Calculated properties

alpha-quartz silicon dioxide, V(O)–H(i), charge 0, spin 1/2, about C1 symmetry, nucleus: O with 2 Si at 1.62 to 1.63 Å, 1.63 Å from the atom with the most spin by DD-PBE0 on HSE06 geometries (remark: this charge is never the stable one) => ¹⁷O Fermi contact term -54.6 MHz, electron–nuclear dipolar coupling constant T for ¹⁷O (A∥ = A_iso + 2T) -11.3 MHz, ¹⁷O quadrupole coupling constant -4.86 MHz, ∫(ρ↑ − ρ↓) dV over the atom's Voronoi cell 0.067 electrons
m-hafnium dioxide, F(O)–F(i), charge -1, spin 1/2, on the O site with 3 Hf at a mean 2.08 Å, about C1 symmetry, nucleus: O with 4 Hf at 2.13 to 2.23 Å, 2.23 Å from the atom with the most spin by DD-PBE0 on HSE06 geometries => ¹⁷O Fermi contact term -4.25 MHz, electron–nuclear dipolar coupling constant T for ¹⁷O (A∥ = A_iso + 2T) -4.17 MHz, ¹⁷O quadrupole coupling constant -1.06 MHz, ∫(ρ↑ − ρ↓) dV over the atom's Voronoi cell 0.053 electrons